DFT results

Q: What does scalar-relativistic r2SCAN give for an isolated pair of neutral Ar and Se atoms (lowest electronic state found, the interaction energy over the bare nuclei's repulsion) (remark: not checked against measurements)?
A: The screening function of the repulsive pair potential at 1.1 Å is 0.00946, the screening function of the repulsive pair potential at 1.2 Å is 0.00675, the screening function of the repulsive pair potential at 1.3 Å is 0.00477, the screening function of the repulsive pair potential at 1.4 Å is 0.00335, the screening function of the repulsive pair potential at 1.5 Å is 0.00235 and the screening function of the repulsive pair potential at 1.6 Å is 0.00166.

Q: What does scalar-relativistic r2SCAN give for an isolated pair of neutral F and K atoms (lowest electronic state found, the interaction energy over the bare nuclei's repulsion) (remark: not checked against measurements)?
A: The screening function of the repulsive pair potential at 1.5 Å is 0.000160, the screening function of the repulsive pair potential at 1.6 Å is -0.00119 and the screening function of the repulsive pair potential at 1.8 Å is -0.00303.

Task: estimate the scalar-relativistic r2SCAN result for the Ti + Pb system (two neutral atoms in free space) (pair potential normalized to the Coulomb repulsion of the bare nuclei, lowest electronic state obtained) (remark: not checked against measurements).
Answer: screening function of the repulsive pair potential at 0.3 Å 0.117, screening function of the repulsive pair potential at 0.35 Å 0.0912, screening function of the repulsive pair potential at 0.4 Å 0.0714, screening function of the repulsive pair potential at 0.45 Å 0.0568, screening function of the repulsive pair potential at 0.5 Å 0.0460 and screening function of the repulsive pair potential at 0.6 Å 0.0309

Task: estimate the scalar-relativistic r2SCAN result for an isolated pair of neutral Na and Sb atoms (lowest electronic state found, the interaction energy over the bare nuclei's repulsion) (remark: not checked against measurements).
Answer: screening function of the repulsive pair potential at 0.5 Å 0.0669, screening function of the repulsive pair potential at 0.6 Å 0.0462, screening function of the repulsive pair potential at 0.7 Å 0.0333, screening function of the repulsive pair potential at 0.8 Å 0.0245, screening function of the repulsive pair potential at 0.9 Å 0.0174 and screening function of the repulsive pair potential at 1 Å 0.0121

Q: What does scalar-relativistic r2SCAN give for an isolated pair of neutral C and I atoms (lowest electronic state found, the interaction energy over the bare nuclei's repulsion) (remark: not checked against measurements)?
A: The screening function of the repulsive pair potential at 0.5 Å is 0.0757, the screening function of the repulsive pair potential at 0.6 Å is 0.0523, the screening function of the repulsive pair potential at 0.7 Å is 0.0369, the screening function of the repulsive pair potential at 0.8 Å is 0.0267, the screening function of the repulsive pair potential at 0.9 Å is 0.0196 and the screening function of the repulsive pair potential at 1 Å is 0.0142.

Task: estimate the scalar-relativistic r2SCAN result for the Ne + S system (two neutral atoms in free space) (pair potential normalized to the Coulomb repulsion of the bare nuclei, lowest electronic state obtained) (remark: not checked against measurements).
Answer: screening function of the repulsive pair potential at 0.8 Å 0.0303, screening function of the repulsive pair potential at 0.9 Å 0.0204, screening function of the repulsive pair potential at 1 Å 0.0140, screening function of the repulsive pair potential at 1.1 Å 0.00978, screening function of the repulsive pair potential at 1.2 Å 0.00698 and screening function of the repulsive pair potential at 1.3 Å 0.00510

Task: estimate the scalar-relativistic r2SCAN result for the Sn + La system (two neutral atoms in free space) (pair potential normalized to the Coulomb repulsion of the bare nuclei, lowest electronic state obtained) (remark: not checked against measurements; r2SCAN's free La atom has a configuration that isn't the lowest in CCSD(T)).
Answer: screening function of the repulsive pair potential at 2 Å 0.000250, screening function of the repulsive pair potential at 2.2 Å 3.59e-05, screening function of the repulsive pair potential at 2.4 Å -7.99e-05 and screening function of the repulsive pair potential at 2.6 Å -0.000133

Q: What does scalar-relativistic r2SCAN give for the Al + Nb system (two neutral atoms in free space) (pair potential normalized to the Coulomb repulsion of the bare nuclei, lowest electronic state obtained) (remark: not checked against measurements)?
A: The screening function of the repulsive pair potential at 0.2 Å is 0.258, the screening function of the repulsive pair potential at 0.25 Å is 0.198, the screening function of the repulsive pair potential at 0.3 Å is 0.155, the screening function of the repulsive pair potential at 0.35 Å is 0.124, the screening function of the repulsive pair potential at 0.4 Å is 0.102 and the screening function of the repulsive pair potential at 0.45 Å is 0.0847.